First-principles data

[r²SCAN] AcAgCdSe3 (Cmcm): volume = 26 Å³/atom
[r2SCAN+D4] AgAuCl4 (C2/c): energy of formation = -0.6 eV/atom
[r2SCAN with independent particles and r2SCAN's gap] FeZn₂H₆ (Fm3̄m): electronic permittivity by independent particles = 7.44, spread of the onset of absorption between polarisations = 0.00 eV
[r²SCAN] NaN (I4̄m2): volume = 14 Å³/atom
[GGA-PBEsol] Y₆Ir₂Br₇ (C2/m): net moment = 0.0 μB/atom
[r2SCAN+rVV10] KScTe₂ (I4/mcm): net moment = 0.0 μB/atom
[r2SCAN+rVV10] IF7 (Pmn21): energy of formation = -1.5 eV/atom
[r²SCAN] CdSnP2 (Pna21): hole mass in the heaviest direction = 1.10 mₑ, holes' distance to the next band at their edge = 0.07 eV, electrons' least distance to the next band, among the states near their edge = 0.41 eV, holes' least distance to the next band, among the states near their edge = 0.01 eV, mean mass of the heavier carrier = 0.56 mₑ
[r²SCAN] InGaS2 (P-1): electronic permittivity = 7.41
[r2SCAN+rVV10] CsSn₂F₅ (Fmm2): energy of formation = -2.6 eV/atom
[r2SCAN, of the electrons alone] BaC4O4 (C2/m): birefringence = 0.412, refractive index = 1.772
[r²SCAN] Ba₃AgCuO₅ (C2/c): density = 6.46 g/cm³, energy above competing phases = 17 meV/atom, cohesive energy = 4.68 eV/atom